{"compound": "Nb5CrMn4", "space_group": "P4/mmm", "system": "(101) surface, 11.9 Å film", "method": "r2SCAN+rVV10", "mean density of states in a window of roughly ±0.2 eV centred on EF [states/eV per atom]": 0.580, "degree of spin polarisation around EF [%]": -4.89, "max. atomic spin moment ms [μ_B]": 4.090}
{"compound": "monoclinic Zr2TiSnTe8", "space_group": "P2/m, no. 10", "system": "two-dimensional crystal, 2L", "method": "HISS", "mean density of states in a window of roughly ±0.2 eV centred on EF [states/eV per atom]": 0.193}
{"compound": "Sc2PdCu2", "space_group": "I4/mmm", "system": "(101) surface, 9.6 Å film", "method": "hybrid DFT (HSE06)", "mean density of states in a window of roughly ±0.2 eV centred on EF [states/eV per atom]": 0.539}
{"compound": "hexagonal ScMoC2", "space_group": "P63/mmc, no. 194", "system": "(11-20) surface, 4.7-Å-thick slab", "method": "DFT (PBEsol)", "mean density of states in a window of roughly ±0.2 eV centred on EF [states/eV per atom]": 0.472}
{"compound": "hexagonal Y3Pd2Sn3", "space_group": "P-62m, no. 189", "system": "(10-10) surface, 13.1-Å-thick slab", "method": "vdW-DF2", "remark": "doubtful", "mean density of states in a window of roughly ±0.2 eV centred on EF [states/eV per atom]": 0.635}
{"compound": "Mg2YAu2", "space_group": "I4/mmm", "system": "(100) surface, 6.1 Å film", "method": "DFT (PBEsol)", "mean density of states in a window of roughly ±0.2 eV centred on EF [states/eV per atom]": 0.624}
{"compound": "rhombohedral Mo3Co3Al2", "space_group": "R32, no. 155", "method": "DFT (PBEsol)", "mean density of states in a window of roughly ±0.2 eV centred on EF [states/eV per atom]": 0.855, "Voigt–Reuss–Hill shear modulus [GPa]": 60.08, "E_Hill [GPa]": 165.0, "elastic stiffness c11 [GPa]": 298.8, "elastic stiffness c12 [GPa]": 198.0, "elastic stiffness c13 [GPa]": 156.4}
{"compound": "tetragonal V2CoPd", "space_group": "P4/mmm, no. 123", "system": "(110) surface, 3.7-Å-thick slab", "method": "WC", "mean density of states in a window of roughly ±0.2 eV centred on EF [states/eV per atom]": 1.550}